| Formula | Case | Theory | Remark | Rise of the departing fragment (at 14.46 fs) [Å] | Rise of the departing fragment (at 27.07 fs) [Å] | Rise of the departing fragment (at 44.39 fs) [Å] | Rise of the departing fragment (at 65.39 fs) [Å] | Rise of the departing fragment (at 86.39 fs) [Å] | Rise of the departing fragment (at 112.9 fs) [Å] |
|---|---|---|---|---|---|---|---|---|---|
| (001) face of monoclinic HfO$_{2}$, reconstructed while bare and then modified by replacing O with 2 Cl at 2.8 per nm² | recoil ejection of HfCl from the surface, Hf at z$_{top}$ − 3.39 Å (z$_{top}$ = highest atom), HfCl kicked as one unit along the outward normal with its shared ligands, bonded to the surface via 4 Hf-O, 1 Hf-Cl and 1 Cl-Hf, A = 1.06 nm², T = 0 K, 17.78 eV recoil, single trajectory, fragment = kicked atoms + ligands that went with them − any that came off | r2SCAN molecular dynamics | may be off, as the trajectory didn't conserve energy well | 0.56 | 1.00 | 1.53 | 2.06 | 2.52 | 3.02 |